Calculated properties

Calculations on GeHfNbSi (No. 47) with PET-MAD-S 1.6 (machine-learned potential) yield a frequency of the lowest Γ-point optical mode (negative values denote imaginary frequencies) of -133.3 cm⁻¹.
Calculations on lead indium niobate (No. 38) with LDA yield a calculated Eg^dir of 2.687 eV.